1. NiIrGeSi (Pm, monoclinic), -2.25% (001) biaxial strain: PET-MAD-S 1.6 (machine-learned potential) mean atomic volume 13 Å^3/atom